crystal	symmetry	case	functional	remark	result
MgZnO2 (Pmc21) with 6.25% of the Mg sites occupied by W (1.3×10²¹ cm⁻³)	-	ordered alloy, periodic array of neutral dopants, at the undoped r2SCAN lattice, site symmetry m, no spin-orbit coupling	LAK on r²SCAN geometries	not checked against measurements; another form is close in energy, and other methods may prefer it	W d-band center (minority spin, in the conduction band) relative to the valence band maximum 5.30 eV; onset of the minority-spin W d-derived conduction-band states above the VBM 4.83 eV; upper band edge of the W d level (minority spin) in the CB above the VB edge 5.88 eV; occupancy of the minority-spin W d resonance in the conduction band 0.0 %; W weight of the minority-spin W d level in the CB 56 %
bare (111)-oriented aluminum surface	-	surface Al atom (bonded to 9 Al, and to Cl of the adsorbate; 0.1 Å above the adsorbate-free surface's top heavy atom) beside the adsorbed product of the step BCl3 → BCl2* + Cl*, coverage 0.91 per nm²	r²SCAN ΔSCF on r²SCAN+rVV10 geometries	its lab check passed, but had no case like this; the product may have lower forms	E_B(Al 2p3/2) (E_F = 0, calibrated to one experimental line) 73.08 eV; ΔBE(Al 2p3/2) vs. the substrate peak 0.43 eV; initial-state term of ΔE_B(Al 2p3/2) relative to the substrate line 0.47 eV; final-state contribution to the Al 2p3/2 core-level shift relative to the substrate peak -0.04 eV
interstitial La in amorphous Ta40W35Si25	-	relaxed from the largest voids, mean over sites	r2SCAN meta-GGA	not checked against measurements; a learned potential made the glass; the glass settled further at some sites	heat of solution relative to bulk La 3.00 eV
amorphous Ga-Zn oxide (Ga:Zn = 1:1)	-	O atom (bonded to 1 Ga and 2 Zn; 2.84 Å from the defect) at an O vacancy holding two H (charge 0; as two H on metals; the missing O was bonded to 2 Ga and 1 Zn; nearest metals Ga at 1.8 Å, Ga at 1.9 Å, Zn at 2.4 Å, Zn at 2.6 Å and Ga at 3.4 Å)	r2SCAN meta-GGA	not checked against measurements; a learned potential made the glass; includes a lasting rearrangement of the glass; with the core hole its sign may differ	initial-state ΔBE(O 1s) vs. the O mean in the defect-free film -0.57 eV; O 1s BE shift (initial state only, same atom, defective minus pristine) 0.00 eV
α-cristobalite SiO2(101) with 4.9 single silanols per nm²	-	reaction Mg-O-H* + InMe3 → Mg-O-InMe2* + CH4 (next cycle's ligand exchange; following O-H* + MgCp2 → O-Mg(C5H5)* + CpH and then O-Mg(C5H5)* + H2O → O-Mg(OH)* + CpH; the grafted Mg is bonded to two O and one OH of the surface), 1.63 nm² cell	transition-state theory on HSE06-D3(BJ)//r²SCAN+rVV10	r2SCAN+rVV10 missed its lab check on barriers; the reference surface relaxed to a lower form; the starting fragment isn't quite the equation's	log10(k_f/s⁻¹) at 100 °C starting from the adsorbed pre-reaction complex 9.0; log10(k_f/s⁻¹) at 200 °C starting from the adsorbed pre-reaction complex 9.9; log10(k_f/s⁻¹) at 300 °C starting from the adsorbed pre-reaction complex 10.4; log10(k_f/s⁻¹) at 400 °C starting from the adsorbed pre-reaction complex 10.8
Si0.5Ge0.5(100), with OH on each dimer's Si and H on its Ge, on alternate sides of the row	-	surface Si atom (bonded to O, Si and Ge, and to C of the adsorbate; 1.5 Å below the adsorbate-free surface's top heavy atom) beside reacted CO (inserted into a surface Ge-Si bond), coverage 0.82 per nm²	r²SCAN on r²SCAN+rVV10 geometries	one random arrangement of the alloy; other products may be lower	Bader atomic charge q(Si) in the electronic ground state 1.52 e; QTAIM charge of Si in the presence of the core hole, including the hole's charge 0.62 e
amorphous gallium zinc oxide with an atomic Ga:Zn ratio of 1:2	-	Zn atom (neighbours O at 1.92, 1.96 and 2.00 Å; H at 1.65 Å; nearest metal Zn at 2.62 Å; 1.65 Å from the defect) at an O vacancy holding one H (charge +1; as H on metal; the missing O was bonded to 1 Ga and 3 Zn; nearest metals Zn at 1.8 Å, Zn at 1.9 Å, Zn at 2.8 Å, Ga at 3.0 Å and Zn at 3.2 Å)	HSE06 on r²SCAN geometries	such values missed their lab check; a learned potential made the glass; includes a lasting rearrangement of the glass	⁶⁷Zn quadrupolar coupling constant C_Q 13.6 MHz; quadrupole asymmetry parameter η 0.26
HCOO(a) → HCO(a) + O(a) on the Ir(100) facet	-	-	rev-vdW-DF2	-	TS O···C distance (bond cleavage) 1.85 Å; rigid-slab imaginary frequency at the first-order saddle point, given as a positive number 377 cm-1; q_Bader(ads) at the TS -0.92 e; zero-point energy correction to the forward activation energy -0.07 eV
tantalum heminitride (Ta2N)	#162	bismuth diffusion via vacancies, on Ta's site, paired with a vacancy of Ta, rich limits set by the pure elements or spontaneous vacancies, ignoring other compounds	RPBE on r²SCAN geometries	the same calculation in r2SCAN missed its lab check; diffusion in real samples may be far faster	Q with thermal equilibrium vacancies (Ta-rich limit) 4.87 eV; Q with thermal equilibrium vacancies (N-rich limit) 3.70 eV
the reaction HCHO* → HCO* + H* on Mo(110) precovered with 10.7 F per nm²	-	1.12 nm² cell	RPBE//rev-vdW-DF2	not checked against measurements; the layer rearranges into a higher form than its reference, and a lower one may exist; the layer has a lower arrangement that the search missed	ΔE of reaction with adsorbates at infinite separation -0.45 eV
hydrogen interstitial (H_i) in a-In-Sn-Zn-O with In:Sn:Zn = 4:1:1	-	mean over samples, Fermi level at the conduction band minimum, against ½H2	HSE06 hybrid DFT	a learned potential made the glass; not checked against measurements	lowest defect formation energy over all sites, charge state +1 -1.59 eV; defect formation energy at the lowest-energy site (q = -1, only the hydride counted for q = -1) 1.13 eV
elemental silicon (Si)	#227	palladium replacing silicon at the Shockley partial of 90° character, Burgers vector 1/6⟨112⟩, line along ⟨110⟩, glide plane (111), core structure: glide set, with the double-period reconstruction, one defect per 15.4 Å of line	dielectric-dependent r²SCAN hybrid on r²SCAN geometries	the same calculation in r2SCAN missed its lab check	segregation energy to the dislocation for charge state 0, sign chosen so that positive means attraction 1.27 eV
hydroxylated α-Al2O3(0001) surface with 15.3 bridging OH groups per nm²	-	band of the Al-O stretch of OH bonded to two Al (mixed with the bend of OH bonded to two Al; the lower in wavenumber of 2 such; one mode per cell) at the reacting site after the step O-H* + Hf(MeCp)2Me(OMe) → O-Hf(MeCp)2(OMe)* + CH4, 1.4 nm² cell	r²SCAN+rVV10	the product may have lower forms; less sure, as it couples to atoms that were held	contribution of the assigned motion to the band 31 %
aqueous cleavage of the Si-B bond of SiF3-BH3⁻ (a cluster model of boron-doped silicon) by HF	-	3 further explicit waters, etchant at 1 mol/L, associative path	PBE0-D3(BJ)/SMD//B3LYP-D4	this method missed its lab check	maximum Gibbs energy rise from the reactants or any minimum to a later transition state at 25 °C 120.1 kJ/mol; log10 of the pseudo-first-order Eyring rate constant per bond in s⁻¹ at 25 °C and 1 mol/L etchant -8.2
polar o-Hf0.5Zr0.5O2 with 6.25% of the cations replaced by Ce	-	(001) film at +3% biaxial strain, one quasi-random Hf15Zr15Ce2O64 cell, uniform polarization reversal through the tetragonal structure	DFT (PBEsol)	not checked against measurements; the tetragonal structure is no minimum here, so the path may pass by others	polarization reversal barrier 35.9 meV per formula unit; energy offset of the reversed-polarization state from the starting state, without dopant migration 2.9 meV per formula unit; P_sp (half the switching charge along c) 39.4 μC/cm²
BH2OC(CF3)(CHC(CF3)(O)) adsorbed on Rh(100)	-	-	r²SCAN+rVV10//rev-vdW-DF2	the same calculation in rev-vdW-DF2 missed its lab check on binding energies; a lower, chelated state may have been missed; some starts fell apart, so it may be short-lived	harmonic Gibbs free energy of adsorption at 10 Pa and 200 °C -2.00 eV; harmonic Gibbs free energy of adsorption at 10 Pa and 300 °C -1.71 eV; harmonic Gibbs free energy of adsorption at 10 Pa and 400 °C -1.42 eV